DFT results

formula & space group & system & functional & result \\
\hline
L12 TaRh$_3$ & Pm$\bar{3}$m & vanadium substitutional on Rh, site fraction 1/24 & r²SCAN & electronic DOS in a window of about ±0.4 eV centered on the Fermi energy 0.554 states/eV per atom; near-E$_F$ spin polarization 4.76 %; net magnetic moment of the simulation cell (spin only) 1.133 Bohr magnetons; largest local spin magnetic moment μ$_{spin}$ 1.115 Bohr magnetons \\
3R-NbSe2 & R3m & Cl substituting for Se (site 1 of 2), 1 in 32 & r2SCAN+D3(BJ) & lattice parameter a 3.456 Å; c-axis lattice parameter 19.18 Å; average distance from the impurity site to the 3 nearest atoms 2.595 Å; volumetric strain based on volume per atom 0.092 % \\
Ba2TiRuO6 & P4/mmm & - & r²SCAN & lattice parameter a 3.978 Å; c-axis lattice parameter 8.043 Å \\
Nb$_2$In$_5$(100) surface & P4/mbm & 15.0 Å thick & HSE06 & theoretical bandgap 0.00 eV \\